At the TM level, a free-standing 2D crystal of trigonal ordered GaTe0.5S0.5 (P-3m1, #164) (2 layers) shows a mh* (harmonic average over directions) of 0.183 m_0. At the r²SCAN level, Ca3V2O8 (C2/m) shows a mh* (harmonic average over directions) of 2.352 m_0. According to r²SCAN, monoclinic Tl2Pb2Se3 (C2/m, #12) has a mh* (harmonic average over directions) of 0.210 m_0. According to r²SCAN, monoclinic Sr4Cd2Bi3Sb (Cm, #8) has a mh* (harmonic average over directions) of 0.142 m_0 and an alloy formation enthalpy from the Cmc21 parent compounds Sr2CdSb2 and Sr2CdBi2 of 0.877 meV/atom. According to PBEsol, tetragonal SnGeSi5C (I-4, #82) (remark: doubtful) has a mh* (harmonic average over directions) of 0.283 m_0. According to PBEsol, orthorhombic SrCaNH (Imma, #74) (remark: doubtful) has a mh* (harmonic average over directions) of 3.013 m_0. According to r²SCAN, triclinic ordered Cs1.5Rb0.5Cd2OSe2 (P1, #1) has a mh* (harmonic average over directions) of 0.738 m_0 and an alloy formation enthalpy from the C2/m parent compounds Cs2Cd2OSe2 and Rb2Cd2OSe2 of 2.307 meV/atom. According to r2SCAN+SOC, monoclinic Ba4Bi2S (C2/m, #12) (remark: doubtful) has a mh* (harmonic average over directions) of 0.356 m_0. According to LDA, a free-standing 2D crystal of orthorhombic ScOBr (Pmmn, #59) (3 layers) has a mh* (harmonic average over directions) of 1.125 m_0. According to r2SCAN+D3(BJ), AuGaS2 (Ibam) has a mh* (harmonic average over directions) of 0.269 m_0, a Voigt–Reuss–Hill shear modulus of 17.91 GPa, a modulus of elasticity (Hill average) of 45.40 GPa and a νH of 0.268. At the r2SCAN+D3(BJ)-ATM level, CdSnO3 (R3c) shows a mh* (harmonic average over directions) of 2.107 m_0. At the PBEsol+D3 level, a free-standing 2D crystal of monoclinic InSbSe (Pm, #6) (2 layers) shows a mh* (harmonic average over directions) of 1.710 m_0.